[DFT (r2SCAN)] orthorhombic CuRb2Po2 in Ibam, (001)-plane biaxial strain: +1.5%: density of states within about 0.2 eV of the Fermi energy = 0.907 states/eV per atom, strain energy per atom = 1.685 meV per atom, mean in-plane stress σ∥ (positive = tensile) = 0.456 GPa